1. rhombohedral ZrTaCN(11-20) surface [R3m], 9.6 Å thick film: PBE density of states within about 0.2 eV of the Fermi energy 0.299 states/eV per atom
2. C49 titanium disilicide(001) surface [Cmcm], 10.6 Å thick film: PBE density of states within about 0.2 eV of the Fermi energy 0.319 states/eV per atom
3. Heusler Co2FeSi(110) surface, 7.8 Å thick film: PBEsol density of states within about 0.2 eV of the Fermi energy 0.619 states/eV per atom, spin polarisation near the Fermi level -17.63 %, largest on-site spin moment 2.865 μ_B
4. α-hafnium metal(10-10) surface, 13.7 Å thick film: r2SCAN density of states within about 0.2 eV of the Fermi energy 1.105 states/eV per atom
5. PdZn, (101)-oriented film, ca. 9 Å thick, outermost zinc exchanged for magnesium: PBEsol density of states within about 0.2 eV of the Fermi energy 0.323 states/eV per atom
6. Janus PtSSe [P3m1], sheet, 3 layers: LDA (remark: doubtful) density of states within about 0.2 eV of the Fermi energy 0.156 states/eV per atom
7. palladium(111) surface, 6.7 Å thick film: PBEsol density of states within about 0.2 eV of the Fermi energy 2.423 states/eV per atom
8. tetragonal Fe4Co(001) surface [I4/mmm], 14.3 Å thick film: r2SCAN+rVV10 density of states within about 0.2 eV of the Fermi energy 0.717 states/eV per atom, spin polarisation near the Fermi level -62.41 %, largest on-site spin moment 3.147 μ_B
9. tetragonal ScTaFeCo(110) surface [P4mm], 8.7 Å thick film: r2SCAN density of states within about 0.2 eV of the Fermi energy 0.661 states/eV per atom, spin polarisation near the Fermi level -7.74 %, largest on-site spin moment 2.016 μ_B
10. η2-AlCu: WC density of states within about 0.2 eV of the Fermi energy 0.212 states/eV per atom
11. tetragonal MoCo(101) surface [P4/mmm], 17.0 Å thick film: PBEsol density of states within about 0.2 eV of the Fermi energy 0.874 states/eV per atom
12. monoclinic PtPdGe2(010) surface [P21/m], 7.3 Å thick film: PBE density of states within about 0.2 eV of the Fermi energy 0.390 states/eV per atom
13. MgNi2Ga [Fm-3m], (110) surface, 8.3 Å film: r2SCAN+rVV10 density of states within about 0.2 eV of the Fermi energy 0.478 states/eV per atom
14. AuCd-type MoPt(100) surface, 11.3 Å thick film: PBEsol density of states within about 0.2 eV of the Fermi energy 0.992 states/eV per atom
15. Li2CuO2 [Immm], (010) surface, 3.7 Å film: PBE density of states within about 0.2 eV of the Fermi energy 0.689 states/eV per atom
16. rhombohedral Al2CS [R-3m]: PBE (remark: doubtful) density of states within about 0.2 eV of the Fermi energy 0.038 states/eV per atom
17. CoCu, (11-20)-oriented film, ca. 7 Å thick: LDA density of states within about 0.2 eV of the Fermi energy 1.193 states/eV per atom, spin polarisation near the Fermi level -73.26 %, largest on-site spin moment 1.715 μ_B
18. orthorhombic Fe2PtPd(110) surface [Pmmm], 4.3 Å thick film: revPBE density of states within about 0.2 eV of the Fermi energy 0.889 states/eV per atom, spin polarisation near the Fermi level -57.69 %, largest on-site spin moment 3.005 μ_B
19. MnP-type palladium monosilicide(100) surface [Pnma], 8.4 Å thick film: PBE density of states within about 0.2 eV of the Fermi energy 0.374 states/eV per atom
20. CoCuSi2 [Pmc21]: AM05 density of states within about 0.2 eV of the Fermi energy 0.298 states/eV per atom
21. tetragonal W2Mo(001) surface [I4/mmm], 4.7 Å thick film: PW91 density of states within about 0.2 eV of the Fermi energy 1.942 states/eV per atom
22. tetragonal TiRuNiAl [P4mm]: LDA density of states within about 0.2 eV of the Fermi energy 0.385 states/eV per atom, mean magnitude of the group velocity on the Fermi surface 3.800 10⁵ m/s
23. trigonal CoNi2Si6 [P-3m1]: PBEsol density of states within about 0.2 eV of the Fermi energy 0.175 states/eV per atom
24. monoclinic MnVSi2 [P21]: PBEsol density of states within about 0.2 eV of the Fermi energy 0.803 states/eV per atom, spin polarisation near the Fermi level 2.54 %, largest on-site spin moment 0.677 μ_B
25. TiGeSb [P4/nmm], (100) surface, 9.2 Å film: PBE density of states within about 0.2 eV of the Fermi energy 0.733 states/eV per atom
26. tetragonal TiMoN(110) surface [I41md], 5.9 Å thick film: PBEsol density of states within about 0.2 eV of the Fermi energy 0.956 states/eV per atom
27. PtNiGe2, (010)-oriented film, slab thickness of about 11 Å, indexed in the ordered cell, Ge atoms nearest the surface replaced with Al: PBE (remark: doubtful) density of states within about 0.2 eV of the Fermi energy 0.419 states/eV per atom
28. orthorhombic ZrNb3(010) surface [Cmmm], 9.6 Å thick film: PBEsol (remark: doubtful) density of states within about 0.2 eV of the Fermi energy 1.444 states/eV per atom
29. WMo3 [Cmmm], (010) surface, 6.7 Å film: LDA (remark: doubtful) density of states within about 0.2 eV of the Fermi energy 0.889 states/eV per atom
30. PtNiSi2, (010)-oriented film, slab thickness of about 12 Å, indexed in the ordered cell, Pt atoms nearest the surface replaced with Pd: PBE density of states within about 0.2 eV of the Fermi energy 0.465 states/eV per atom
31. C54 titanium digermanide: revPBE density of states within about 0.2 eV of the Fermi energy 0.370 states/eV per atom
32. L1₀-ordered AuAg(101) surface, 12.0 Å thick film: PBE density of states within about 0.2 eV of the Fermi energy 0.291 states/eV per atom